Simulation summary

## Y4Pt4GaSn (P4/m)
PET-OMAD-S (machine-learned potential) results
Debye temperature ΘD from the average sound velocity: 214.9 K

## Rb3RhCl5F (Cm)
LDA results
remark: doubtful: it includes the strain energy of another functional's geometry
ΔH_mix relative to Rb3RhCl6 (P-3m1) and Rb3RhF6 (P-3m1): 7.614 meV/atom

## YSc4 (I4/m), (110) slab, thickness t = 20.7 Å
r²SCAN results
electronic density of states near the Fermi level (within about 0.2 eV): 1.828 states/eV per atom

## Sr3CaAu2P2 (Cm)
HSE results
modulus of rigidity (Hill average): 15.37 GPa
aggregate Young's modulus Y (VRH): 39.58 GPa
ΔH_mix relative to Sr2AuP (R3m) and Ca2AuP (R3m): 5.811 meV/atom
Poisson's ratio from the Hill-averaged bulk and shear moduli: 0.288
longitudinal sound speed in the polycrystalline material: 3.197 km/s
transverse sound velocity vt of the polycrystalline aggregate: 1.745 km/s